1. diamond cubic Si in Fd-3m, interstitial Re, charge +1, atom: Re with 10 Si at 2.43 to 2.74 Å, part of the defect: HSE06 ΔSCF on r²SCAN geometries (remark: such values missed their lab check, which had only other elements; one k-point can split like atoms by about 0.3 eV; the frozen core may make Re's shifts too large) core-level Re 4f binding-energy shift (relative to Re on Si's site at charge -1) 2.04 eV
2. reaction 3/2 MoSi2(s) + Mo(N(CH3)2)4(g) → Si3N4(s) + 5/2 MoC(s) + H2(g) + 11/2 CH4(g): r²SCAN+rVV10//rev-vdW-DF2 (remark: this method missed its lab check, putting depositions too far uphill) electronic reaction energy -11.42 eV, reaction free energy with each gas at 1 bar (200 °C) -14.95 eV, reaction free energy with each gas at 1 bar (300 °C) -15.54 eV, reaction free energy with each gas at 1 bar (400 °C) -16.13 eV